Calculated properties

| formula | space group | system | method | remark | result |
|---|---|---|---|---|---|
| bare (-111) surface of the monoclinic polymorph of HfO2 | - | ordered monolayer of the phosphonic acid C4H11O3P (R-PO(OH)2 → RPO3H* + H*, R = butyl, H* on a surface anion) | r2SCAN+rVV10 on rev-vdW-DF2 geometries | not checked against measurements; a small difference, which magnifies errors; at one density or more, a proton has passed between the heads, so the equation gives their average form; at one density or more, protons moved, so the layer isn't quite the equation's product | differential reaction energy per molecule from 2.29 to 4.58 molecules/nm² (negative = favorable) -2.3 eV |
| HfNi3 | P63/mmc | r2SCAN structure | r2SCAN + spin-orbit coupling | - | average carrier speed at the Fermi level 3.88 ×10⁵ m/s |
| the reaction AlH2(Cp)* → AlH(Cp)* + H* on Al/Ni-terminated NiAl(110) | - | - | r2SCAN+rVV10//rev-vdW-DF2 | this method puts whole depositions too far uphill | reaction energy for separately adsorbed reactants and products -0.13 eV |
| chlorine-doped SnO2 (P42/mnm) with [Cl_O] = 5.7×10²⁰ cm⁻³ (1.04% of that sublattice) | - | periodic array of neutral dopants, at the undoped r2SCAN lattice, site symmetry mm2, no spin-orbit coupling | TASK on r2SCAN geometries | the same calculation in HSE06 missed its lab check; another form is close in energy, and other methods may prefer it | calculated shift in bandgap energy from the undoped to the doped crystal (host-like band edges) -0.018 eV |
| ZnTe (zinc telluride) | F-43m | glide on (001) with slip vector 1/2[110], between atomic planes 1.53 Å apart | HSE06 on r2SCAN geometries | not checked against measurements | unstable stacking fault energy γ_usf with in-plane relaxation also allowed 1358 mJ/m² |
| CrB-type strontium monogermanide | Cmcm | r2SCAN structure, axes c < a < b | r²SCAN | - | average carrier speed at the Fermi level 5.70 ×10⁵ m/s |
| clean α-Fe2O3(01-12) | - | top Fe atom (originally bonded to 5 O) carrying 2 acac (the surface has 2 H on its O atoms), 1.35 nm² cell | r2SCAN+rVV10 | a state may be metastable; crowded by its periodic images | Bader atomic charge of Fe 1.89 e; Σq_Bader over the ligands -1.29 e; outward displacement Δz of the iron atom 1.20 angstrom; minimum bond length of the Fe atom to the surface 1.95 angstrom; number of remaining Fe–surface bonds 3 |
| reaction dmpd* → CH3C(CH2)CHC(CH2)CH2* + H* on Ru(10-15) | - | dmpd: 2,4-dimethylpentadienyl | harmonic transition-state theory on optB88-vdW//rev-vdW-DF2 | the same calculation in rev-vdW-DF2 missed its lab check on barriers | log10 k_fwd (s⁻¹) at 200 °C 5.2; log10 k_fwd (s⁻¹) at 300 °C 6.5; log10 k_fwd (s⁻¹) at 400 °C 7.5; log10 of the reverse rate coefficient in s⁻¹ per surface site at 300 °C, for unit coverages of the reacting species 5.5 |
| amorphous InGaZnO4 of low density (4.75 g/cm³) | - | O atom (bonded to 1 In and 3 Ga; 3.65 Å from the defect) at an O vacancy holding one H (charge +1; as H on metal; the missing O was bonded to 1 In, 1 Ga and 2 Zn; nearest metals Zn at 1.7 Å, Zn at 1.9 Å, Ga at 2.2 Å, In at 2.5 Å and Zn at 3.1 Å) | HSE06 on r2SCAN geometries | such values missed their lab check; a learned potential made the glass | C_Q (e²qQ/h) of ¹⁷O 3.63 MHz |
| P at the Rh(111)/β-Si3N4(0001) coincidence interface | - | substituting on the most compressed Rh site, one solute atom per 1.56 nm², matched at 25:3 surface cells, rotated by 30°, Si3N4 strained by 2% and 2% | r²SCAN | not checked against measurements; an idealized interface, with no sites tried inside the Si3N4 | E_seg relative to a substitutional site in bulk Rh (negative if bound) -0.77 eV |
| gaseous PH2(CF3) | - | name: (trifluoromethyl)phosphine | binary-encounter-Bethe (BEB) theory on Hartree-Fock orbitals with an ωB97M-V threshold | not checked against measurements | total electron ionization cross section at 100 eV 7.74 Å²; total electron ionization cross section at 200 eV 6.74 Å²; total electron ionization cross section at 500 eV 4.29 Å²; total electron ionization cross section at 1000 eV 2.69 Å² |
| Be on Sn's site in free-standing monolayer 1T-SnS2 | - | - | r2SCAN+rVV10 + spin-orbit coupling | such values missed their lab check | (0/2-) charge transition level above the VBM 1.85 eV; (0/2-) charge transition level below the CBM 0.11 eV; vacuum-aligned ε(0/-2) -5.26 eV |
| α-Al2O3 | R-3c | Re on Al's site | HSE | - | lowest charge state that is stable -2 e |
| IrTe2 (iridium ditelluride) | C2 | r2SCAN structure, axes b < a < c | GGA-PBEsol | without dispersion, so weakly bound layers or chains may lie too far apart | ρ·λ (constant-MFP model, with ρ taken as 3/Tr σ) 34.8 ×10⁻¹⁶ Ω m² |
| gas-phase ion-pair formation e⁻ + ZnMe(dmae) → ZnMe⁻ + dmae⁺ (rearranged) + e⁻ | - | dmae: 2-dimethylaminoethoxo | PBE0-D3(BJ)//ωB97X-D3(BJ) | not checked against measurements | thermodynamic energy threshold E_thr at 0 K 8.23 eV |
| zinc-blende gallium(III) arsenide | - | Mn_Ga center, charge -1, 5 unpaired electrons | HSE | - | diagonal element of the isotropic on-site force-constant matrix of Mn 8.2 eV/Å² |
| interstitial As at the Σ7 (321)[-111] symmetric tilt grain boundary in diamond-cubic Si | - | most stable interstitial site, charge 0, one solute atom per 1.66 nm² | r²SCAN | not checked against measurements | solute trapping energy relative to an interstitial site in bulk Si, negative if trapped -3.53 eV |
| TiSi2 (Strukturbericht C54), (113) twin boundary, W on Si site | - | substituting for Si 2.1 Å from the boundary plane, one solute atom per 0.72 nm², with a the shortest axis and c the longest | r²SCAN | not checked against measurements | segregation energy relative to a substitutional site in bulk TiSi2 (negative = favorable segregation) -0.56 eV |
| diamond (carbon) | - | Ag_C center, in its lowest form at each charge | HSE | the spin is unsure | Fermi level above EV at which the stable charge state changes between +1 and 0, for a hydrostatic volume change of -1.5% 1.467 eV; Fermi level above EV at which the stable charge state changes between +1 and 0, for a hydrostatic volume change of +1.5% 1.426 eV; charge transition level ε(+1/0) relative to the VBM at -2% biaxial strain in the (001) plane, most favorable defect orientation 1.417 eV; charge transition level ε(+1/0) relative to the VBM at +2% biaxial strain in the (001) plane, most favorable defect orientation 1.229 eV; defect level E(+1/0) − Ev in the most stable orientation, uniaxially stressed along [110] to -1% strain 1.469 eV; defect level E(+1/0) − Ev in the most stable orientation, uniaxially stressed along [110] to +1% strain 1.420 eV |
| dissociative attachment process e + OsOCl → O + OsCl⁻ in the gas phase | - | - | r2SCAN-D4//ωB97X-D3(BJ) | not checked against measurements | thermodynamic energy threshold E_thr at 0 K 4.54 eV |
| CH3C(O)CHC(CH2)O adsorbed on Cu(111) | - | - | rev-vdW-DF2 | this method missed its lab check | formation energy taking CH4(g), H2O(g) and H2(g) as reference states 5.66 eV |
| NH2 adsorbed on Ir(111) precovered with 1.9 acac per nm² | - | 1.61 nm² cell, acac: acetylacetonate | optB88-vdW//rev-vdW-DF2 | the same calculation in rev-vdW-DF2 missed its lab check on clean surfaces; the clean surface's cell may differ in width | adsorption energy relative to that on the clean surface (positive = destabilized) 0.12 eV |
| pristine Mo(110) | - | TaCl5 adsorbed on a full inhibitor layer of butanethiol (bound by BuSH → C4H9S* + ½ H2; 5.9 per nm²), 1.54 nm² cell | transition-state theory on optB88-vdW//r2SCAN+rVV10 | not checked against measurements; with estimated vibrations | Arrhenius activation energy of molecular desorption at 400 °C 0.68 eV; log10 of the rate coefficient for molecular desorption in s⁻¹ at 250 °C 10.1; log10 of the rate coefficient for molecular desorption in s⁻¹ at 400 °C 11.6; log10 of the rate coefficient for molecular desorption in s⁻¹ at 550 °C 12.5 |
| vapor-phase CHF=CH splitting into neutral CHFC and H fragments | - | parent molecule: 2-fluorovinyl radical | PBE0-D3(BJ)//ωB97X-D3(BJ) | not checked against measurements | ΔE_diss(0 K) 4.23 eV |